Calculated properties

formula & space group & case & theory & remark & result & expt. \\
\hline
MgZnSi2N4 & Pc & neutral silicon monovacancy (VSi) (site 1 of 2), supercell of 32 atoms & r2SCAN+D3(BJ)-ATM & - & theoretical widest gap in the density of states around EF 2.425 eV; theoretical E_gap (HOMO-LUMO) 0.470 eV & - \\
K2MoO4 & Fd-3m & vanadium atom occupying a molybdenum lattice site, with 12.5% vanadium & PBE0 & - & theoretical widest gap in the density of states around EF 4.130 eV; theoretical E_gap (HOMO-LUMO) 2.140 eV; total spin moment ms of the cell 1 μB; highest spin moment of any atom 0.266 μB & - \\
SrPbTi2O6 & Pmm2 & nitrogen atom occupying an oxygen lattice site (NO) (site 4 of 4), with 16.7% nitrogen & HSEsol & doubtful & theoretical widest gap in the density of states around EF 1.734 eV & Pb0.5Sr0.5TiO3 (alloy): optical gap = 3.55 eV (film) \\
Hf4SnGeSi2O16 & P-4m2 & neutral O vacancy (site 2 of 4), 24-atom cell & GGA-PBEsol & - & theoretical widest gap in the density of states around EF 2.182 eV; theoretical E_gap (HOMO-LUMO) 2.182 eV & - \\
Ge3Si3N8 & P-6 & B substituting for Ge, 1 in 6 & GGA-PBE & doubtful: the moment doesn't fit the electron count, so bands are partly filled on this k-mesh & theoretical widest gap in the density of states around EF 2.877 eV; theoretical E_gap (HOMO-LUMO) 0.000 eV & - \\
MgHgZn3S5 & Cm & neutral S vacancy (next to 4 Zn), 30-atom cell & GGA-PBEsol & - & theoretical widest gap in the density of states around EF 1.130 eV; theoretical E_gap (HOMO-LUMO) 1.130 eV & - \\
ordered W0.5Mo0.5Te2 & P-6m2 & neutral antisite molybdenum on the tungsten sublattice (MoW), biaxially strained by -1.5% in the (0001) plane, cell of 24 atoms & rev-vdW-DF2 & - & theoretical widest gap in the density of states around EF 0.710 eV; theoretical E_gap (HOMO-LUMO) 0.710 eV & - \\
MgZn5O6 & Cm & neutral zinc monovacancy (VZn) (site 5 of 5), supercell of 36 atoms & GGA-PBE & - & theoretical widest gap in the density of states around EF 1.280 eV; theoretical E_gap (HOMO-LUMO) 0.000 eV & - \\
ordered Sb2Se0.5Te2.5 & - & neutral antisite selenium on the antimony sublattice (SeSb) (next to 1 Se and 5 Te) in a sheet, supercell of 20 atoms & r²SCAN & - & theoretical widest gap in the density of states around EF 0.510 eV; theoretical E_gap (HOMO-LUMO) 0.000 eV & - \\
InAlAsSb & P3m1 & tin atom occupying an arsenic lattice site (SnAs) (next to 4 Al), with 11.1% tin & r2SCANh & - & theoretical widest gap in the density of states around EF 0.477 eV; theoretical E_gap (HOMO-LUMO) 0.000 eV & - \\
LaTiNO2 & I2_12_12_1 & yttrium atom occupying a lanthanum lattice site (YLa), 1 in every 6 substituted & HSE & - & theoretical widest gap in the density of states around EF 2.530 eV; theoretical E_gap (HOMO-LUMO) 2.530 eV & - \\
Bi2Se3 & - & chlorine atom occupying a selenium lattice site (ClSe) (6-fold site) in a sheet, doped with 8.33% chlorine, biaxially strained in-plane by +1% & HSE & - & theoretical widest gap in the density of states around EF 1.036 eV; theoretical E_gap (HOMO-LUMO) 0.000 eV & - \\
ordered ZnS0.5Te0.5 & P3m1 & neutral tellurium monovacancy (VTe) (site 3 of 3), supercell of 36 atoms & HSE06@PBE & - & theoretical widest gap in the density of states around EF 1.145 eV; theoretical E_gap (HOMO-LUMO) 1.145 eV & undoped ZnS0.5Te0.5 (alloy): band gap = 2.36 eV \\
ordered WS1.5Se0.5 & P3m1 & neutral copper interstitial defect (Cu_i), biaxially strained by +1% in the (0001) plane, cell of 24 atoms & DFT-LDA & - & theoretical widest gap in the density of states around EF 0.426 eV; theoretical E_gap (HOMO-LUMO) 0.000 eV & - \\
Cd2Zn2S3Se & P3m1 & bromine atom occupying a sulfur lattice site (BrS) (site 2 of 3), 1 in every 12 substituted & r²SCAN & - & theoretical widest gap in the density of states around EF 1.077 eV; theoretical E_gap (HOMO-LUMO) 0.000 eV & - \\
Bi2Sb2S3Te3 & Cm & neutral bismuth monovacancy (VBi) (next to 6 S), supercell of 30 atoms & r2SCAN+D3(BJ) & - & theoretical widest gap in the density of states around EF 0.248 eV; theoretical E_gap (HOMO-LUMO) 0.000 eV & - \\